Formula & Symmetry & Case & Theory & Result \\
\hline
CuTiHf(110) slab & #107 & d$_{slab}$ = 4.3 Å & AM05 & density of electronic states g(E) within roughly 0.2 eV on either side of the Fermi level 1.674 states/eV per atom \\
Pt$_7$Rh$_2$(10$\bar{1}$0) slab & #162 & d$_{slab}$ = 16.5 Å & optB88-vdW & WF 5.3 eV \\